PET-OMat-S (machine-learned potential) run on Ti2WAl2 [C2/m] finished: G_VRH = 61.16 GPa, modulus of elasticity (Hill average) = 159.1 GPa, isotropic Poisson ratio (VRH) = 0.301, aggregate compressional wave velocity VP = 5.587 km s⁻¹, transverse elastic wave velocity in the polycrystal = 2.983 km s⁻¹, θD from elastic constants = 392.8 K
HSE06 run on stannite CCdTS, under uniaxial strain of -1% in the [100] direction finished: calculated Eg = 1.25 eV; vs experimental value: unstrained Cu2CdSnS4 (tetragonal, I-42m): band gap = 1.38 eV
HSE06 run on InYSe2 [Cccm] finished: calculated Eg = 0.00 eV
N12 run on RuPt4NiSi4 [Amm2], under uniaxial strain of +0.5% in the [100] direction finished: calculated Eg = 0.00 eV
r2SCAN run on ZrAuSn [P63mc] finished: E − E(Pnma) = 0.83 meV atom⁻¹
MACE-MPA-0 (machine-learned potential) run on MgZrPd2 [I-4m2] finished: G_VRH = 25.62 GPa, modulus of elasticity (Hill average) = 70.17 GPa, maximum zone-centre vibrational frequency of the computational cell = 248.0 cm^-1, energy relative to the ordered P4/mmm structure = 25.59 meV atom⁻¹, isotropic Poisson ratio (VRH) = 0.370, aggregate compressional wave velocity VP = 4.023 km s⁻¹
MS1 run on Ca3MnN3 [Cmcm] (remark: not the ground state) finished: net magnetization = 0.29 μB/atom
r2SCAN+rVV10 run on C28H24N2O4S4 [P-1] finished: calculated Eg = 1.23 eV
PET-OMat-S (machine-learned potential) run on Ni5Al6 [Immm], +2% biaxial strain in the (001) plane finished: mean atomic volume = 13.1 Å^3/atom
HSE06+D3(BJ) run on InAl2B5N8 [P3m1], fixed GaAl2B5N8 cell finished: calculated Eg = 0.00 eV
GLLB-SC run on Na2SrSe2 [P-3m1] finished: me* = 0.28 mₑ
rVV10 run on NbSn2S6 [C2/m] finished: mean atomic volume = 22.9 Å^3/atom